Computed values

formula & space group & case & functional & adsorption energy of the undissociated CH$_4$ molecule with the r²SCAN meta-GGA [eV] \\
\hline
TaNbIr & Cmmm & (001)-oriented surface & r2SCAN meta-GGA & -0.29 \\
TmRhGe & Pnma & (101)-oriented surface & r2SCAN meta-GGA & -0.26 \\
Na2ScRhSi4O12 & P2/c & (110) surface & r2SCAN meta-GGA & -0.41 \\
La$_8$Ni$_2$RuCu & Pm & (010)-oriented surface & r2SCAN meta-GGA & -0.13 \\